formula, space group, case, method, remark, result
V_N near the Si3N4/Si(111) interface, -, "1.2 Å into a-Si3N4 from interface 1, 3 Si neighbors, E_F = E_VBM(Si), N2 molecule reference", HSE06, one site in one model; the defect moves or rebonds away from this site; not checked against measurements, formation energy (charge +1) 2.44 eV
rock-salt MgO, -, "Ti–vacancy defect pair (Ti(Mg)–V(Mg)), minimum-energy configuration at every charge state", DD-r²SCAN, not checked against measurements, "relaxation volume (charge 0) 1.0 Å³; slope of the formation energy with tensile biaxial strain in the (001) plane (charge 0, minimum over orientations) -26 meV/%; slope of the formation energy with tensile biaxial strain in the (001) plane (charge 0, maximum over orientations) 7 meV/%; slope of the formation energy with tensile strain under uniaxial stress along [110] (charge 0, minimum over orientations) -12 meV/%; slope of the formation energy with tensile strain under uniaxial stress along [110] (charge 0, maximum over orientations) 12 meV/%"
the aqueous cleavage of the Si-N bond of Si(OH)3-NH2 (a cluster model of silicon nitride) by OH⁻, -, "6 further explicit waters, etchant at 1 mol/L, associative path", r²SCAN-D4/SMD//B3LYP-D4, this method missed its lab check; ωB97M-V's Si-N barriers are far below those from measured etch rates, "Gibbs energy barrier at 25 °C (largest rise from the reactants or any minimum reached first) 46.0 kJ/mol; log10 of the Eyring rate per bond in s⁻¹ (25 °C, 1 mol/L of etchant) 4.7"
α-Ga2O3 (R-3c) with Sn at 3.12% of the Ga positions and a dopant density of 1.3 × 10²¹ /cm³, -, "periodic dopants in charge state q = 0, undoped lattice parameters from r2SCAN, w/o SOC", TASK on r²SCAN geometries, the same calculation in HSE06 missed its lab check, optical effective mass along c (undoped host with as many electrons in rigid bands) 0.465 m_e; optical effective mass perpendicular to c (undoped host with as many electrons in rigid bands) 0.438 m_e
one P atom on free-standing monolayer h-BN with a single B vacancy whose 3 rim atoms are replaced by O, -, where it lands, HSE06-D3(BJ) on r²SCAN+rVV10 geometries, -, net spin moment 3 μB; theoretical gap between the filled and empty levels at Γ (in a periodic sheet of 71 atoms) 3.79 eV
Al2O3/4H-SiC(0001), -, O atom (bonded to 3 Al at 1.75 to 1.94 Å; 3.4 Å from the defect's centre; 5.0 Å into the amorphous Al2O3 from the interface at the C face (000-1) of 4H-SiC) at an O vacancy (charge 0; 5.3 Å into the amorphous Al2O3 from the interface at the C face (000-1) of 4H-SiC) in a stack, HSE06 ΔSCF, atoms' shifts narrowly missed their lab check; one small model of the interface, core-level O 1s binding-energy shift (relative to the same atom without the defect) -0.46 eV
the gas-phase protolysis TaH3Cp2 + HI → TaH2Cp2I + H2, -, -, r²SCAN-D4//ωB97X-D3(BJ), the same calculation in ωB97M-V missed its lab check on transition metals' reaction enthalpies, reaction enthalpy at 298 K -95.4 kJ/mol
hexagonal La2O3, P-3m1, "Hf–Zr defect pair (Hf(La)–Zr(La)), charge +2, on the O site with 4 La at 2.37 to 2.45 Å, atom: Hf with 6 O at 2.11 to 2.16 Å, part of the defect", r²SCAN ΔSCF, "such values missed their lab check, which had only other elements; the frozen core may make Hf's shifts 10 to 20% too large", core-level Hf 4f binding-energy shift (relative to Hf on La's site at charge +1) 0.12 eV; initial-state part of the Hf 4f shift (relative to Hf on La's site at charge +1) 0.11 eV; final-state (screening) part of the Hf 4f shift (relative to Hf on La's site at charge +1) 0.01 eV
gaseous SbH2(tBu), -, name: (tert-butyl)dihydridoantimony, G0W0@ωB97X-D3(BJ)//ωB97X-D3(BJ), not checked against measurements, "binding energy of occupied level 8 (counted from the highest, with levels of like energy grouped) 17.4 eV; binding energy of occupied level 9 (counted from the highest, with levels of like energy grouped) 18.8 eV; binding energy of occupied level 10 (counted from the highest, with levels of like energy grouped) 22.4 eV; binding energy of occupied level 11 (counted from the highest, with levels of like energy grouped) 25.4 eV"
the aqueous cleavage of the Ge-Ge bond of Ge(GeH3)(OH)2-GeH3 (a cluster model of germanium) by HF, -, "6 further explicit waters, etchant at 1 mol/L, associative path", ωB97M-V/C-PCM//B3LYP-D4, this method missed its lab check, "Gibbs energy of the reactant complex relative to the separated reactants (25 °C) 13.3 kJ/mol; Gibbs energy of the first transition state relative to the separated reactants (Ge-F forms, 25 °C) 74.4 kJ/mol; Gibbs energy of the first intermediate relative to the separated reactants (adduct, 25 °C) 50.6 kJ/mol; Gibbs energy of the second transition state relative to the separated reactants (Ge-Ge breaks, 25 °C) 130.8 kJ/mol; Gibbs energy of the second intermediate relative to the separated reactants (with the bond broken and a new group on the center, 25 °C) 129.7 kJ/mol; Gibbs energy of the product complex relative to the separated reactants (25 °C) -4.2 kJ/mol"
zinc-blende GaAs, F-43m, "interstitial Rh, net spin 1 μB at charge 0 and 0 μB at charge -1", HISS, one vibration describes it poorly; such values missed their lab check, "Huang Rhys factor (charge 0, from the geometry of charge -1) 47; effective phonon energy (charge 0, along the 0/-1 configuration coordinate) 9 meV; Huang Rhys factor (charge -1, from the geometry of charge 0) 69; effective phonon energy (charge -1, along the 0/-1 configuration coordinate) 8 meV"
3C-SiC (F-43m) with V on 6.25% of the Si sites (3.0×10²¹ cm⁻³), -, "periodic array of neutral dopants, at the undoped r2SCAN lattice, site symmetry -42m, no spin-orbit coupling", HSE06 on r²SCAN geometries, "not checked against measurements; another form is close in energy, and other methods may prefer it", theoretical mean energy of the majority-spin impurity band in the gap (above the valence band edge) 0.60 eV; theoretical bottom of the majority-spin impurity band in the gap (above the valence band edge) 0.54 eV; theoretical top of the majority-spin impurity band in the gap (above the valence band edge) 0.70 eV; filling of the majority-spin impurity band in the gap 100 %; share on V of the majority-spin impurity band in the gap 71 %; share on V's neighbors of the majority-spin impurity band in the gap 8 %
a free-standing (210) film of 8 cation layers cut from antipolar orthorhombic (Pbca) Hf0.5Zr0.5O2, -, "indexed on a 10.0 × 5.2 × 5.1 Å cell, Hf and Zr in alternate planes, with 6 H2O taken up on each face per 73 Å² cell", r²SCAN+rVV10, not checked against measurements; sensitive to the arrangement of H, spacing between cation layers 1 and 2 (counted from the face with the higher vacuum level) 1.602 Å; spacing between cation layers 2 and 3 (counted from the face with the higher vacuum level) 2.030 Å; spacing between cation layers 3 and 4 (counted from the face with the higher vacuum level) 1.583 Å; spacing between cation layers 4 and 5 (counted from the face with the higher vacuum level) 2.048 Å; spacing between cation layers 5 and 6 (counted from the face with the higher vacuum level) 1.582 Å; spacing between cation layers 6 and 7 (counted from the face with the higher vacuum level) 2.032 Å
α-cristobalite SiO2(101) slab terminated by 4.9 single Si–OH groups per nm² of surface, -, "etch step (*O)2SiCl2 + HCl(g) + H2O(g) → (*O)SiCl3 + *OH + H2O(g) (HCl breaking the Si-O back bond, with H2O as the proton's relay; once the site has reacted with 1 HCl), 1.63 nm² supercell", rev-vdW-DF2//r²SCAN+rVV10, not checked against measurements; a better way to the gas may need less, desorption energy of the gaseous product 0.57 eV
beta-Si3N4, P63/m, "H on N's site, 2c (on the threefold axis) N site, charge -2, H relaxed off the site, like an interstitial beside a vacancy, no free-carrier scattering, 1e20 defects/cm³, averaged over directions", r²SCAN + T-matrix and Boltzmann transport, this method missed its lab check on dopants that give free carriers; the defect's scattering is probably a little low; this method makes the pure crystal's conductivity far too high; a defect's relative effect may be much too large, reduction of the lattice thermal conductivity at 300 K 52 %
amorphous InGaZnO4 quenched at 3 K/ps, -, "Ga atom (bonded to 4 O at 1.82 to 1.95 Å), quenched sample no. 6, free of defects", r²SCAN with semicore states, such values missed their lab check; a learned potential made the glass, quadrupole coupling C_Q of ⁷¹Ga 27.1 MHz
baddeleyite-type HfO2, -, "Sr–vacancy defect pair (Sr(Hf)–V(O)), 3-fold Hf-coordinated O site, mean distance 2.08 Å, total magnetic moment 1 μB for q = -1 and 0 μB for q = -2", r²SCAN + one-dimensional multiphonon theory with HSE06 coupling, "other routes probably dominate; such values missed their lab check badly, and real capture can be far faster", direct multiphonon capture cross-section at 300 K (electron capture at charge -1) 5.8e-20 cm²
reaction HCOOH* → CHOH* + O* on Rh(111) precovered with 1.3 hfac per nm², -, "1.57 nm² cell, hfac: hexafluoroacetylacetonate", RPBE//rev-vdW-DF2, "the barrier may be too high, as the path starts above the reactants' lowest state; the clean surface's value is doubtful; the clean surface's cell may differ in width", "energy of the transition state less that on the clean surface, both relative to the gas 0.01 eV"
amorphous indium gallium zinc oxide with an atomic ratio of In:Ga:Zn = 1:4:1, -, "O atom (bonded to 2 Ga and 1 Zn; 3.30 Å from the defect) at an O vacancy holding one H (charge +1; as H on metal; the missing O was bonded to 2 Ga and 1 Zn; nearest metals Ga at 1.7 Å, Ga at 2.2 Å, Zn at 2.7 Å, Ga at 2.9 Å and Ga at 3.5 Å)", r2SCAN, such values missed their lab check; a learned potential made the glass, quadrupole coupling C_Q of ¹⁷O 3.22 MHz; field-gradient asymmetry η 0.33
reaction AlH3(N(CH3)3)* → AlH3* + N(CH3)3* on Al/Cu-terminated θ-CuAl2(101), -, -, harmonic transition-state theory on optB88-vdW//rev-vdW-DF2, "the same calculation in rev-vdW-DF2 missed its lab check on barriers; a bond is so stretched that an adsorbate may be little more than its pieces; the barrier may be far too high, as the path may not begin at the reactant's lowest pose; it probably has a faster way to split", log10 of the forward rate constant in s⁻¹ (200 °C) 7.3; log10 of the forward rate constant in s⁻¹ (300 °C) 8.4; log10 of the forward rate constant in s⁻¹ (400 °C) 9.2
HfO2/SiO2/Si0.75Ge0.25(001) (channel strained to Si), -, O atom (bonded to 2 Si at 1.66 Å with an angle of 165°; 3.2 Å from the defect's centre; 2.8 Å into the amorphous SiO2 from the SiO2/HfO2 interface nearest the channel's lower face) at a Si dangling bond (backed by two Ge and one Si) with added F (charge 0; at the Si0.75Ge0.25/SiO2 interface at the channel's lower face) in a stack, HSE06 ΔSCF, atoms' shifts narrowly missed their lab check; one small model of the interface; the alloy is an ordered stand-in, core-level O 1s binding-energy shift (relative to the mean line inside the amorphous SiO2 on the channel's upper face without the defect) 0.46 eV
hydroxylated α-Al2O3(0001) surface bearing 15.3 bridging OH per nm², -, "reaction O-H* + O-In(OH)2* → (O)2In(OH)* + H2O (condensation; following O-H* + InMe3 → O-InMe2* + CH4 and then O-InMe2* + H2O → O-InMe(OH)* + CH4 and then O-InMe(OH)* + H2O → O-In(OH)2* + CH4; the grafted In is bonded to one O and two OH of the surface), 1.37 nm² surface cell", transition-state theory on HSE06-D3(BJ)//r²SCAN+rVV10, not checked against measurements; the products lie above the transition state, log10 of the rate constant of crossing the barrier in s⁻¹ (100 °C) 3.5; log10 of the rate constant of crossing the barrier in s⁻¹ (200 °C) 5.4; log10 of the rate constant of crossing the barrier in s⁻¹ (300 °C) 6.7; log10 of the rate constant of crossing the barrier in s⁻¹ (400 °C) 7.6
amorphous In-Zn-O with In:Zn = 1:2, -, "O atom (bonded to 2 In and 2 Zn; 2.48 Å from the defect) at an O vacancy holding two H (charge +2; as one H on metal and a hydroxyl; the missing O was bonded to 2 In and 2 Zn; nearest metals In at 2.1 Å, Zn at 2.1 Å, Zn at 2.4 Å, In at 2.8 Å and Zn at 3.0 Å)", LAK on r²SCAN geometries, such values missed their lab check; a learned potential made the glass, quadrupole coupling C_Q of ¹⁷O 1.43 MHz
"thermal ALD of MoSi2 on Mo/Si-terminated tetragonal MoSi2(110) from MoCl5, then Si3H8", -, "doses: 10 Pa for 2 s then 100 Pa for 10 s, with 5 s purges", a mean-field microkinetic model on RPBE//rev-vdW-DF2 (worse than guessing on published processes), "this model missed its lab check; some by-products' volatility is assumed; no growth of MoSi2; that may be false, as this functional puts deposition too far uphill; the amount may depend on the film's assumed reach", net Mo growth per cycle (100 °C) 0.00 atoms/nm²; net Si growth per cycle (100 °C) 0.00 atoms/nm²; net Mo growth per cycle (200 °C) 0.00 atoms/nm²; net Si growth per cycle (200 °C) 0.00 atoms/nm²; net Mo growth per cycle (300 °C) -0.0084 atoms/nm²; net Si growth per cycle (300 °C) -0.017 atoms/nm²